compound & space group & case & theory & remark & result \\
\hline
orthorhombic MnPdPt$_2$O$_6$ (manganese palladium platinum oxide) & Cmmm & temperature: 300 & r²SCAN+U & - & 4-phonon to total scattering rate ratio τ$_{4ph}$⁻¹/τ$_{tot}$⁻¹ for heat-carrying modes (phonon BTE, r2SCAN+U, 300 K) 8.4 %; phonon mean free path at 50% cumulative lattice thermal conductivity at 300 K (BTE, r2SCAN+U) 136.5 nm \\
rhombohedral Sc$_6$IrO$_{12}$ (scandium iridium oxide) & R-3 & (21-31) surface & DFT (r2SCAN) & - & surface energy 1.2 J m⁻² \\
rhombohedral ScInO$_3$ (scandium indium oxide) & R-3 & - & DFT (r2SCAN) & - & lattice thermal conductivity along the most conductive direction at 300 K (BTE, r2SCAN) 11.56 W/m·K \\
rhombohedral Sb4 Te10 W3 Zr3 & R3m & - & r²SCAN+rVV10 & - & mass density 8.83 g/cm3; energy above the convex hull of competing phases 160 meV per atom; atomisation energy per atom 4.33 eV per atom \\
Fe3Pd & Fm-3m & (210) surface & DFT (r2SCAN) & - & surface energy 2.2 J m⁻² \\
Pd12P2H5 & Pmm2 & - & DFT (r2SCAN) & - & average volume per atom 12 Å3/atom \\
trigonal KPrCd$_2$S$_4$ (potassium praseodymium cadmium sulfide) & P-3m1 & carriers: electrons & PBEsol, with the gap widened to HSE06's & 4f levels left out & electronic dielectric constant with a scissor shift to the HSE06 band gap 4.9; total (electronic + ionic) dielectric constant with the gap shifted to that of HSE06 12.2 \\
chalcopyrite ZnGeAs2 & I-42d & (110) surface & DFT (r2SCAN) & - & ionization energy 5.2 eV \\